Simulation summary

formula & system & theory & remark & infrared intensity (per cell, field normal to the surface) [km/mol] \\
\hline
amorphous SiO2 with 4.1 OH/nm² & band of the torsion of OH bonded to Si (the lower in wavenumber of 2 such; one mode per cell) at the reacting site after the step O-H* + HfCl4 → O-HfCl3* + HCl, cell area 1.5 nm² & rev-vdW-DF2 & not checked against measurements; one small patch, and a learned potential made the glass; the product may have lower forms; less sure, as it couples to atoms that were held & 1.3 \\
clean (2 × 1) Si(001) surface & band of the symmetric C-H stretch of CH3 bonded to Si (one mode per cell) at the reacting site after the step SiH3CH3(g) → SiH2CH3* + H* (at the two atoms of one dimer (bare Si and bare Si)), cell area 2.4 nm² & rev-vdW-DF2 & not checked against measurements; the product may have lower forms & 0.1 \\